Simulation summary

crystal, system, method, remark, ⁶⁹Ga principal hyperfine coupling constant (smallest in magnitude) [MHz], middle principal value of A(⁶⁹Ga) by magnitude [MHz], principal value of A(⁶⁹Ga) with the greatest magnitude [MHz]
hexagonal GaN, "Pt_Ga, charge +1, spin 1, about Cs symmetry, nucleus: Ga with 4 N at 1.93 to 1.96 Å, 3.18 Å from the atom with the most spin, mean of 2 alike", HSE06, the ground state is unsure; the isotropic part lacks core polarization, -2.76, -4.81, -6.99
monoclinic Ga2O3, "Ti_Ga–Zn_Ga, charge +1, spin 1/2, on the Ga site with 4 O at a mean 1.84 Å and the Ga site with 6 O at a mean 2.00 Å, about C1 symmetry, nucleus: Ga with 4 O at 1.83 to 1.87 Å, 3.29 Å from the atom with the most spin", HSE06, the isotropic part lacks core polarization, -25.6, -26.7, -27.4